HSE06 predicts that a Si atom (bonded to 3 O at 1.65 to 1.66 Å and 1 Si at 2.58 Å; 1.6 Å from the defect's centre; 5.2 Å into the amorphous SiO2 from the interface at the Si face (0001) of 4H-SiC) at an O vacancy (charge 0; 3.9 Å into the amorphous SiO2 from the interface at the Si face (0001) of 4H-SiC) in a stack of nitrided SiO₂/4H-SiC (polar faces) (remark: one small model of the interface) has a q_IAO(Si) in the ground state of 1.44 e.